Simulation summary

We ran r²SCAN on Sn substituting for Rh at the Σ5 (310)[001] symmetric tilt grain boundary in CsCl-type RhAl (substituting on the most compressed Rh site, one solute atom per 0.84 nm²) (remark: not checked against measurements) and found that its segregation energy from a substitutional site in bulk RhAl (negative if bound) is -0.68 eV.